First-principles data

Q: What does rev-vdW-DF2 give for CHCHNH adsorbed on Si-terminated NiSi2(111) (remark: this method missed its lab check)?
A: The energy of formation from CH4(g), NH3(g) and H2(g) is 1.99 eV.

Q: What does transition-state theory on optB88-vdW//r2SCAN+rVV10 give for the reaction Hf(NEtMe)4 → C12H31HfN4* + H* (by C-H scission; Hf(NEtMe)4 = tetrakis(ethylmethylamido)hafnium) at a full inhibitor layer of (dimethylamino)trimethylsilane (bound by SiMe3(NMe2) → SiC5H14N* + ½ H2; 2.0 per nm²) on clean W(110) surface (supercell area 1.48 nm², p_gas = 10 Pa) (remark: not checked against measurements; its electronic state is in doubt; the inhibitors move aside, over an unknown barrier; with estimated vibrations)?
A: The Arrhenius activation energy of the surface reaction starting from the adsorbed state at 250 °C is 1.21 eV and the base-10 logarithm of the unimolecular rate constant from the adsorbed state in s⁻¹ at 250 °C is -2.2.

Task: estimate the rev-vdW-DF2//r2SCAN+rVV10 result for XeF2 on the clean rutile SnO2(110) surface (coverage 0.78 per nm², reacted: split into XeF (on O) and F (on Sn), 1 Xe-F bond opened) (remark: not checked against measurements; depends on the slab's thickness; other products may be lower).
Answer: reactive adsorption energy relative to the gas-phase molecule (negative = exothermic) -1.85 eV

Q: What does r2SCAN with a full core hole give for the O atom (of those within 4 Å) whose 1s level changes most at an O vacancy (charge 0) in Ga2O3 with an amorphous structure (remark: such values missed their lab check; a learned potential made the glass; some sites include a lasting rearrangement of the glass)?
A: The centre of gravity of the oxygen K-edge absorption spectrum over 528–548 eV, with 1 eV broadening and calibration to the measured peak of ZnO, averaged across 17 sites is 538.78 eV, the O K-edge NEXAFS centroid position over 528–548 eV, lowest among 17 sites, after broadening by 1 eV and aligning to the peak measured for ZnO is 538.25 eV, the spectral centre of mass of the O K-edge absorption (528 to 548 eV, 1 eV smearing, calibrated using the measured peak of ZnO, maximum among 17 sites) is 539.21 eV, the 1-standard-deviation spread in the center of gravity of the O K-edge absorption spectrum over 17 sites is 0.29 eV, the centroid of the O K-edge X-ray absorption spectrum between 528 and 548 eV, broadened by 1 eV, aligned to the experimental peak of ZnO and averaged over the 12 sites where O is coordinated by 3 Ga is 538.80 eV and the centroid of the O K-edge X-ray absorption spectrum between 528 and 548 eV, broadened by 1 eV, aligned to the experimental peak of ZnO and averaged over the 3 sites where O is coordinated by 4 Ga is 538.87 eV.

Q: What does r2SCAN+rVV10 give for the etch step *HfF4 + *O + HF(g) + H2O(g) → *HfF4-F + *O-H + H2O(g) (HF splitting its H-F bond over HfF4 and O, with H2O as the proton's relay) on amorphous HfO2 with 6.7 F per nm² (at a site where one Hf atom starts bonded to O at 1.96, O at 2.03, O at 2.03, F at 2.16, F at 2.18, F at 2.25, F at 2.43 Å, 1.19 nm² cell) (remark: not checked against measurements; one patch of a glass that a learned potential made; one site of one small amorphous model; other bonds change too; the product isn't quite the equation's; the surface is metastable, as it has a lower form)?
A: The ΔE_rxn (separated reactants → separated products) is -1.46 eV, the energy change from the separated reactants to the products as adsorbed, desorption not included is -2.10 eV and the energy change on desorption of the gaseous product is 0.64 eV.

Q: What does ωB97M-V//PBE0-D3(BJ) give for the gas-phase reaction SeH(OtBu) → Se + tBuOH (remark: not checked against measurements; the products need a change of spin)?
A: The one-step enthalpic barrier at 298 K is 166.7 kJ/mol, the Gibbs free energy of activation at 298 K and 1 bar (one step) is 167 kJ/mol, the Gibbs free energy of activation at 500 K and 1 bar (one step) is 168 kJ/mol and the Gibbs free energy of activation at 700 K and 1 bar (one step) is 169 kJ/mol.

Task: estimate the HSE06 on r2SCAN geometries (VASP) result for C on Sb's site at the intrinsic stacking fault on (111) in InSb in F-43m (q = -1, with respect to the same defect in the bulk on the polar fault's low-energy side) (remark: not checked against measurements; the reference site may not be converged; uncertain by about 0.005 eV from the potential step across the fault).
Answer: relative defect energy ΔE at a hexagonal (h) site 0.5 Å from the fault mid-plane towards the anion-polar face 0.047 eV, site energy at 3.3 Å from the fault center toward the cation face (hexagonal stacking) 0.041 eV and site energy E_site in cubic (ABC) stacking at a distance of 4.3 Å from the central plane of the fault in the anion-face direction 0.021 eV

Task: estimate the B3LYP-D4/C-PCM with no outer waters result for [Ti(C4H4O6)(OH)2(H2O)2] dissolved in water (distorted octahedral, singlet, ligand bound by 1 alcohol O and 1 carboxyl O, protonated at alcohol O and carboxyl O; ligand, in any protonation state: L-tartrate).
Answer: bond length from Ti to the ligand's alcohol O 1.848 Å, r(Ti–O_carboxyl) 2.062 Å, shortest Ti–OH bond length 1.828 Å, maximum Ti–O bond length to a hydroxide ligand 1.836 Å, shortest Ti–OH2 bond length 2.147 Å and longest Ti–OH2 bond length 2.281 Å

Q: What does DD-RSH-CAM give for a W-on-Ge substitution in alpha-quartz GeO2 in P3121?
A: The shortest W–O bond length, q = +2 is 1.75 Å, the W dopant offset from the lattice site at q = +2 is 0.02 Å, the shortest W–O bond length, q = +1 is 1.81 Å, the W dopant offset from the lattice site at q = +1 is 0.01 Å, the shortest W–O bond length, q = 0 is 1.89 Å and the W dopant offset from the lattice site at q = 0 is 0.05 Å.

Task: estimate the scalar-relativistic ωB97M-V result for a system of two uncharged Kr atoms in free space (lowest potential curve found, separated-atom asymptote set to zero) (remark: the same calculation in r2SCAN missed its lab check on noble gases' repulsion below 80 eV).
Answer: energy relative to the separated atoms at R = 0.7 Å 661.2 eV, energy relative to the separated atoms at R = 0.8 Å 412.1 eV, energy relative to the separated atoms at R = 0.9 Å 272.4 eV, energy relative to the separated atoms at R = 1 Å 186.4 eV, energy relative to the separated atoms at R = 1.1 Å 129.6 eV and energy relative to the separated atoms at R = 1.2 Å 90.96 eV

Q: What does HSE06 on r2SCAN geometries give for an O atom (neighbours Zn at 1.91 Å (which has 4 O), In at 2.20 Å (5 O), In at 2.21 Å (6 O), In at 2.26 Å (4 O); 1.77 Å from the defect) at an O vacancy (charge +1; the missing O was bonded to 1 In and 3 Zn; nearest metals Zn at 1.7 Å, In at 1.8 Å, Zn at 2.2 Å, Zn at 2.7 Å and In at 3.2 Å) in amorphous ternary oxide containing indium and zinc in a mole ratio of 1 to 2 (remark: a learned potential made the glass; it may ionize in a larger cell; this form is never the stable one in HSE06)?
A: The s-orbital spin population in the atom's PAW sphere is 0.012 electrons and the l = 1 projected spin population in the atom's PAW augmentation sphere is 0.045 electrons.

Q: What does r2SCAN+rVV10 give for a freestanding (101)-oriented tetragonal Hf0.5Zr0.5O2 (P42/nmc) thin film with a thickness of 5 cation layers (indexing cell: 3.6 × 3.6 × 5.2 Å, cation order: alternating Hf/Zr planes, H2O coverage: 2 per 45 Å² cell on each face) (remark: not checked against measurements; it may have no barrier to the lower form; sensitive to the arrangement of H; only metastable)?
A: The size of the vacuum-level shift from one face to the other is 0.42 eV and the ionisation potential shift relative to the clean slab (measured from the bulk valence band maximum, averaged over the two faces) is -0.56 eV.

Q: What does PBEsol give for the band of the rock of CH3 bonded to C (mixed with the wag of CH2 bonded to C and Si; C-C stretch of CH2 bonded to C and Si; the higher in wavenumber of 2 such; one mode per cell) at the reacting site after the step O-H* + Si(nPr)Cl3 → O-Si(nPr)Cl2* + HCl on α-cristobalite SiO2(101) with 4.9 single silanols per nm² (1.6 nm² cell) (remark: not checked against measurements; the product may have lower forms; rough, from few k-points)?
A: The in-plane IR intensity per cell (x + y) is 35 km/mol.

Task: estimate the HSE06 result for interstitial H in wurtzite GaN (spin-polarized, total moment 1 μB at charge state 0 and 0 μB at charge state -1) (remark: one charge is never the lowest (negative U)).
Answer: total mass-weighted distortion ΔQ (0/-1) 2.13 amu^½ Å and largest single-atom relaxation between charge states 0 and -1 0.23 Å

Q: What does PBEsol on r2SCAN+rVV10 geometries give for Al substituting for Hf paired with an O vacancy at the 180° domain wall on (100) in polar orthorhombic (Pca2₁) HfO2 (DW with no tetragonal-mode reversal or polar-layer shift, charge state +1, complex at (0, 0, 0) and (0.25, -0.25, 0.25) of the nonpolar parent, 3-coordinate O site, 51 Å² of DW per complex) (remark: not checked against measurements; uncorrected for its images' field, which can attract the wall)?
A: The absolute domain-to-domain energy difference of the defect is 0.636 eV.

Task: estimate the r2SCAN+rVV10 result for RuO4 adsorbed on a full inhibitor layer of ethanethiol (bound by EtSH → C2H5S* + ½ H2; 6.3 per nm²), less one molecule per cell, on clean Ru(0001) surface (surface cell area 1.57 nm²) (remark: the inhibitors move aside, over an unknown barrier).
Answer: d_min(O_molecule–Ru_surface) 1.94 Å, elevation of the precursor's Ru above the highest non-hydrogen atom of the undisturbed layer -1.8 Å and total Bader charge of the adsorbed molecule -1.57 e

Task: estimate the TASK result for near-interfacial H_i defect in an a-Al2O3/a-In3GaZn2O8 stack (on the a-In3GaZn2O8 side, 3.6 Å from interface 2, bonds: 1 O at charge +1, 1 In and 1 Zn at charge -1) (remark: one site in one model; one charge is only metastable; the glass itself may hold the carrier; the same calculation in HSE06 missed its lab check).
Answer: ε(+1/-1) − E_VBM, a-In3GaZn2O8 2.20 eV

Task: estimate the B3LYP-D4/C-PCM result for the third transition state in the aqueous cleavage of the Si-N bond of Si(NHSiH3)2F-NHSiH3 (a cluster model of silicon nitride) by OH⁻ with N(CH3)4⁺ (3 further explicit waters, etchant at 1 mol/L, its parts already together, associative path; at this point: Si-N breaks and H transfer).
Answer: interatomic distance r(Si-N) for the bond to the departing group 2.445 Å and imaginary frequency magnitude 103 1/cm

Q: What does ωB97M-V//ωB97X-D3(BJ) give for the gas-phase dissociation Hthd⁺ → thd⁺ (rearranged) + H (parent molecule: 2,2,6,6-tetramethyl-3,5-heptanedione (enol), thd: the neutral radical of the 2,2,6,6-tetramethyl-3,5-heptanedionato ligand) (remark: not checked against measurements)?
A: The 0 K dissociation energy is 1.89 eV.

Q: What does r2SCAN give for Fd-3m Ge with [Pb_Ge] = 1.4×10²¹ cm⁻³ (3.12% of lattice sites) (periodic arrangement of neutral dopant atoms, cell size and shape as in the undoped r2SCAN bulk)?
A: The mean lattice strain Δa/a on cell relaxation is 0.693 % and the linear lattice dilation per unit dopant density is 5.07 Å³.

Task: estimate the r2SCAN-D4/SMD//B3LYP-D4 with no outer waters result for the aqueous conversion of [Ta(C6H6O7)(OH)3(H2O)] (distorted octahedral, singlet, ligand bound by 1 alcohol O and 1 carboxyl O, protonated at carboxyl O ×2) to [Ta(C6H5O7)(OH)2(H2O)] (octahedral, singlet, ligand bound by 1 alcohol O and 2 carboxyl O, protonated at carboxyl O) (balanced by liquid water; ligand, in any protonation state: citrate) (remark: not checked against measurements).
Answer: standard ΔG at 25 °C 20.1 kJ/mol

Task: estimate the HSE06 result for an Os-on-Al substitution in alpha-Al2O3 (total spin moment of 1 μB in the -4 charge state and 2 μB in the -5 charge state, with a metastable structure in the -4 charge state) (remark: one charge is never the lowest (negative U); the same atoms are lower as another defect; a lower electronic state was found; an unsure charge correction; such values missed their lab check).
Answer: Franck–Condon energy EFC in final charge state -4, from the ground-state geometry of initial charge state -5 1.78 eV, Huang-Rhys parameter for charge state -4, from the relaxed geometry of charge state -5 53, ħω_eff, charge state q = -4, along the -4/-5 configuration coordinate 28 meV, Franck–Condon energy EFC in final charge state -5, from the ground-state geometry of initial charge state -4 2.03 eV, Huang-Rhys parameter for charge state -5, from the relaxed geometry of charge state -4 63 and ħω_eff, charge state q = -5, along the -4/-5 configuration coordinate 28 meV

Task: estimate the CCSD(T)//ωB97X-D3(BJ) result for the gas-phase dissociative ionization e⁻ + Zr(NH2) → Zr⁺ + NH2 + 2 e⁻ (remark: not checked against measurements; a ground state's spin is unsure; an atom's spin-orbit lowering may be too small).
Answer: thermodynamic threshold energy at 0 K 10.66 eV

Task: estimate the r2SCAN+rVV10 result for (In, Gd)-codoped w-AlN with In on 16.7% and Gd on 16.7% of cation sites (fully relaxed Al32In8Gd8N48 supercell, one special quasi-random structure).
Answer: effective coordination number around N 3.5 and average bond distance of N to its bonded neighbors 1.958 Å